First-principles data

We ran HSE06 ΔSCF on r²SCAN+rVV10 geometries on a surface O atom (bonded to H and 3 Al; 2.2 Å below the surface's top heavy atom; one of 7 alike) of hydroxylated α-Al2O3(0001), with 5.1 terminal OH and 5.1 bridging OH per nm² and found that its O 1s BE (vs. E_vac, one-point calibration to experiment) is 539.08 eV and its O 1s BE shift from the substrate signal is 2.59 eV.

When a surface O atom (bonded to Si, and to Ru of the adsorbate; accepting an H bond from O; 0.4 Å below the adsorbate-free surface's top heavy atom) beside the adsorbed product of the step O-H* + RuCp2 → O-Ru(C5H5)* + CpH on silanol-terminated SiO2 (α-cristobalite, (101) face) with 4.9 single ≡Si–OH sites per nm² (adsorbed at a surface density of 0.61 × 10¹⁴ per cm²) is calculated with r²SCAN ΔSCF on r²SCAN+rVV10 geometries (remark: its lab check passed, but had no case like this; the product may have lower forms), the EB(O 1s) (adsorbate-free surface E_vac = 0, calibrated to one experimental line) is 535.81 eV, the O 1s BE shift from the substrate signal is -2.16 eV, the initial-state contribution to the substrate-referenced oxygen 1s binding-energy shift is -1.29 eV and the final-state (screening) contribution to the O 1s binding energy shift from the substrate line is -0.87 eV.

We ran HSE06 ΔSCF on r²SCAN+rVV10 geometries on a surface O atom (bonded to H and Hf, and to B of the adsorbate; 0.2 Å above the adsorbate-free surface's top heavy atom) beside reacted B2H6 (rearranged) on (-111)-oriented monoclinic HfO2 after surface hydroxylation (2.3 × 10¹⁴ terminal and 2.3 × 10¹⁴ bridging OH groups/cm²) (adsorbed at a surface density of 0.76 × 10¹⁴ per cm²) (remark: its lab check passed, but had no case like this; other products may be lower) and found that its EB(O 1s) (adsorbate-free surface E_vac = 0, calibrated to one experimental line) is 538.43 eV and its O 1s BE shift from the substrate signal is 3.24 eV.